DFT results

Q: What does DFT-HSE06 give for PbFe2ZrO6 [R32] (on the lattice of PbAl2ZrO6)?
A: The largest spin moment on one atom is 3.938 μB.

Q: What does DFT-r2SCAN give for PbSnMgTe3 (lead tin magnesium telluride) [Imm2]?
A: The theoretical band gap is 0.28 eV.

Task: estimate the DFT-HSE06 result for Sc4PtNi2Al [R-3m] (-1% biaxial strain in the (0001) plane).
Answer: theoretical band gap 0.00 eV

Task: estimate the EAM (force field) result for intermetallic Ni5Ag3 [Fmmm] (-1.2% axial strain in the [100] direction).
Answer: energy relative to the unstrained cell 0.523 meV/atom and uniaxial stress, positive in tension -1.043 GPa

Task: estimate the DD-r2SCANH result for AuBr3ClGa [P1].
Answer: theoretical smallest direct gap 5.840 eV

Q: What does HSEsol give for LiSr2AuO4 (lithium strontium gold oxide) [P4/mmm] (biaxially strained by -2% in the (001) plane)?
A: The theoretical smallest direct gap is 3.063 eV.

Q: What does DFT-HSE06 give for MgPb4SSe4 [I4/m] (P = 6 GPa)?
A: The theoretical smallest direct gap is 1.250 eV and the hole mass (harmonic mean over directions) is 0.173 m_e.

Q: What does vdW-DF-C09 give for Ag2GeO4Pb [I222] (P = 16 GPa)?
A: The electron effective mass is 0.69 m_e.

Q: What does PBEsol+SOC give for Hf2SnV2Te10 (hafnium tin vanadium telluride) [P-3m1]?
A: The density of states within about 0.4 eV of the Fermi level is 0.610 states/eV per atom, the largest spin moment on one atom is 1.525 μB and the largest orbital moment on one atom, in size is 0.035 μB.

Q: What does DFT-r2SCAN give for intermetallic Ca3ScAu4 [P4/mmm] (biaxially strained by -4.5% in the (001) plane)?
A: The density of states within about 0.2 eV of the Fermi level is 0.633 states/eV per atom and the mean in-plane stress, positive in tension is -4.611 GPa.

Task: estimate the MS1 result for La3Cu4Sn4 [I-43m] (remark: doubtful: it includes the strain energy of another functional's geometry).
Answer: formation energy -0.46 eV/atom

Q: What does DFT-r2SCAN give for YCuAl4Ge2 (yttrium copper aluminum germanide) [R-3m]?
A: The density of states within about 0.2 eV of the Fermi level is 0.155 states/eV per atom, the shear modulus (Hill average) is 62.78 GPa, the Young's modulus (Hill average) is 152.8 GPa, the elastic constant C11 is 179.4 GPa, the elastic constant C12 is 53.83 GPa and the elastic constant C13 is 43.24 GPa.